{"formula": "hexagonal CuSe", "sg": "No. 194", "xc": "PBEsol", "calculated E_gap [eV]": 0.00}